According to rev-vdW-DF2, the reaction Mo(PF3)* → Mo* + PF3* on Si-terminated hexagonal MoSi2(10-11) (remark: this method puts whole depositions too far uphill) has a reaction energy with each species adsorbed separately of 0.19 eV.

At the rev-vdW-DF2 level, the reaction H2* + Cl* → HCl* + H* on Ni-terminated δ-Ni2Si(100) (axes b < a < c) precovered with 5.7 Cl per nm² (lateral cell area: 1.05 nm²) (remark: not checked against measurements; an adsorbed state may be short-lived) shows a reaction energy with each species adsorbed separately of 0.46 eV.

According to optB88-vdW//rev-vdW-DF2, the reaction Ru(CH3C(O)CHC(CH2)O)(acac)2* → Ru(acac)2* + CH3C(O)CHC(CH2)O* on Al/Ru-terminated RuAl(110) (acac: acetylacetonate) (remark: this method puts whole depositions too far uphill) has a reaction energy with each species adsorbed separately of -0.55 eV.

According to optB88-vdW//rev-vdW-DF2, the reaction Ti(CH3)Cp2* → Ti(CH3)(Cp)* + (Cp)* on Si-terminated TiSi(210) (axes b < c < a) (remark: this method puts whole depositions too far uphill) has a reaction energy with each species adsorbed separately of -0.80 eV.

According to r2SCAN+rVV10//rev-vdW-DF2, the reaction HCHO* → CH2* + O* on Ru(0001) precovered with 2.0 CH2CHCHCH2 per nm² (1.02 nm² cell) (remark: not checked against measurements) has a reaction energy with each species adsorbed separately of -0.99 eV.

According to r2SCAN+rVV10//rev-vdW-DF2, the reaction CH3CH2OH* → CH3CHOH* + H* on Rh(111) precovered with 1.9 (EtCp) per nm² (1.57 nm² cell) (remark: not checked against measurements; the slab's lower magnetic state isn't used) has a reaction energy with each species adsorbed separately of -0.19 eV.

According to optB88-vdW//rev-vdW-DF2, the reaction CO* → C* + O* on Si-terminated HfSi(210) (axes b < c < a) (remark: not checked against measurements; the surface itself rearranges) has a reaction energy with each species adsorbed separately of -1.12 eV.

At the r2SCAN on r2SCAN+rVV10 geometries level, the reaction Zr-O + HCl → Zr-Cl + H-O of one molecule with one Zr-O bond in amorphous Zr2Al2O7 (at one 2.18 Å bond picked as typical, with the attacked Zr bonded to 7 O, and the leaving O to 1 Al and 3 Zr at angles of 99°, 99° and 131° to the bond) (remark: the same calculation in r2SCAN+rVV10 missed its lab check on reaction energies; a learned potential made the glass; other bonds change too; the search is unsure in glasses with a metal; the molecule falls apart with no barrier; the attacked bond doesn't fully break; includes a lasting rearrangement of the glass) shows an energy of reaction from the separated gas molecule and glass, negative when energetically favored of 2.42 eV.

At the rev-vdW-DF2 level, the reaction Ni(dmap)* → Ni* + dmap* on Al-terminated NiAl(100) (dmap: 1-dimethylamino-2-propoxide) (remark: this method puts whole depositions too far uphill) shows a reaction energy with each species adsorbed separately of 0.17 eV.

At the optB88-vdW//rev-vdW-DF2 level, the reaction Cu(CF2C(O)CHC(CF3)O)(hfac)* → Cu(CF2C(O)CHC(CF3)O)* + hfac* on Al/Cu-terminated η2-CuAl(001) (axes b < c < a) (hfac: hexafluoroacetylacetonate) (remark: this method puts whole depositions too far uphill) shows a reaction energy with each species adsorbed separately of -0.75 eV.

At the rev-vdW-DF2 level, the surface reaction HfH(NH)Cl_ads → HfH(NH)_ads + Cl_ads on HfN(100), Hf/N termination (remark: this method puts whole depositions too far uphill) shows a reaction energy with each species adsorbed separately of 0.56 eV.

According to rev-vdW-DF2//r2SCAN+rVV10, the reaction O-GaEt2* + O3 → O-GaEt(CH2CH2-OOOH)* (oxidant's insertion; following O-H* + GaEt3 → O-GaEt2* + C2H6; the grafted Ga is bonded to one O and one OH of the surface) on α-cristobalite SiO2(101) with single silanols (one OH per surface Si) at 4.9 per nm² (lateral cell area of 1.63 nm²) (remark: not checked against measurements) has an energy change on going from the separated reactants to the product of -1.94 eV and a reaction energy for the lowest-energy site found, from separated reactants to product of -2.23 eV.

At the optB88-vdW//rev-vdW-DF2 level, the surface reaction N2O_ads → NO_ads + N_ads on Mo(110) with 2.9 × 10¹⁴ cm⁻² of preadsorbed (CH3)3CN (lateral cell area: 1.75 nm²) (remark: not checked against measurements; an adsorbed state may be short-lived; it may split as it lands) shows a reaction energy with each species adsorbed separately of -2.64 eV.

At the rev-vdW-DF2 on r2SCAN+rVV10 geometries level, the reaction Si-C + H2S → Si-SH + H-C of one molecule with one Si-C bond in SiOCN glass (H atomic fraction 11%, model stoichiometry Si40O40N18C10H14) (at a single typical bond 1.86 Å long, where the attacked Si has 2 Si–O, 1 Si–N and 1 Si–C bonds and the leaving C has 2 C–H and 2 C–Si bonds, the reacting one at 109°, 110° and 112° to the others) (remark: the same calculation in r2SCAN+rVV10 missed its lab check on reaction energies; the glass is a bond-switching model) shows an energy of reaction from the separated gas molecule and glass, negative when energetically favored of 0.14 eV.

At the r2SCAN on r2SCAN+rVV10 geometries level, the reaction C-C + HBr → C-Br + H-C of one molecule with one C-C bond in a-C:H with a hydrogen content of 36 at.% (simulation cell C96H54) (cleaving one typical 1.58 Å bond, attacked C center with 2 H and 2 C ligands, leaving C with 1 H and 3 C, angles to the bond at the leaving atom 101°, 106° and 113°) (remark: the same calculation in r2SCAN+rVV10 missed its lab check on reaction energies; the glass is a bond-switching model) shows an energy of reaction from the separated gas molecule and glass, negative when energetically favored of 0.26 eV.

According to HSE06-D3(BJ)//r2SCAN+rVV10, the etch step (*N)(*O)2Si(NH2) + HF(g) → (*N)(*O)SiF(NH2) + *OH (HF breaking the Si-O back bond) on amorphous Si2N2O with surface concentrations [NH2] = 1.7 nm⁻², [OH] = 3.4 nm⁻² and [NH] = 3.4 nm⁻² (1.18 nm² slab cell, reaction at the Si with starting bonds of 1.63 and 1.64 Å to O and 1.71 and 1.72 Å to N, of which the 1.63 Å one is cleaved) (remark: not checked against measurements; its edge-sharing tetrahedra may be unusually reactive; one patch of a glass that a learned potential made; one site of one small amorphous model; the surface is metastable, as it has a lower form) has an E_rxn (product minus isolated reactants) of -0.21 eV.

At the rev-vdW-DF2//r2SCAN+rVV10 level, the reaction O-H* + Ga(NEt2)3 → O-Ga(NEt2)2* + HNEt2 (first ligand exchange) on hydroxyl-covered β-Ga2O3(010) surface bearing 5.8 terminal and 5.8 bridging OH groups nm⁻² (lateral cell area of 1.37 nm²) (remark: not checked against measurements; other bonds change too) shows an energy of reaction between isolated reactants and isolated products of 0.10 eV and a ΔE_des of the gaseous product of 1.55 eV.

At the RPBE//r2SCAN+rVV10 level, the ligand transfer F* + Hacac → acac* + HF, which hands acac to a top Sn atom (originally bonded to 5 O and 1 F) on SnO2(110) (rutile, fluorinated, F coverage 9.3 nm⁻²) (A = 1.29 nm² per surface cell) (remark: not checked against measurements; sensitive to the slab's thickness) shows an energy of reaction from isolated reactants to desorbed products, with the surface in its most stable structure found of 1.17 eV.

According to r2SCAN on r2SCAN+rVV10 geometries, the reaction Si-N + H2 → Si-H + H-N of one molecule with one Si-N bond in non-crystalline Hf2Si2O5N2 (lowest value found among bonds of this type) (remark: the same calculation in r2SCAN+rVV10 missed its lab check on reaction energies; a learned potential made the glass; the search is unsure in glasses with a metal) has an energy of reaction from the separated gas molecule and glass, negative when energetically favored of -1.14 eV.

At the r2SCAN+rVV10//rev-vdW-DF2 level, Ta(NH2)I3* + H* → Ta(NH2)I2* + HI* on the N-terminated ε-TaN(10-11) surface (remark: this method puts whole depositions too far uphill) shows a reaction energy with each species adsorbed separately of 2.18 eV.

At the RPBE//rev-vdW-DF2 level, the reaction Al(CH3CH(CH2)CH3)2(Me-amd)* → Al(CH3CH(CH2)CH3)2* + Me-amd* on Al-terminated Ni2Al3(10-11) (Me-amd: N,N'-dimethylacetamidinate) (remark: this method puts whole depositions too far uphill) shows a reaction energy with each species adsorbed separately of -0.73 eV.

At the RPBE//rev-vdW-DF2 level, SiH3Cl(ads) → SiH3(ads) + Cl(ads) over Si-precovered (14.4 per nm²) Ru/Si-terminated RuSi(110) of the CsCl type (lateral cell area: 0.97 nm²) (remark: not checked against measurements; the surface itself rearranges) shows a reaction energy with each species adsorbed separately of -0.63 eV.

According to r2SCAN+rVV10//rev-vdW-DF2, the reaction CH3CHC* → CH2CHC* + H* on Pt(111) (remark: not checked against measurements) has a reaction energy with each species adsorbed separately of 0.02 eV.

According to RPBE//rev-vdW-DF2, the reaction Al(iPr-amd)I2* → Al(iPr-amd)I* + I* on Al/Cu-terminated θ-CuAl2(101) (iPr-amd: N,N'-diisopropylacetamidinate) (remark: this method puts whole depositions too far uphill) has a reaction energy with each species adsorbed separately of -0.57 eV.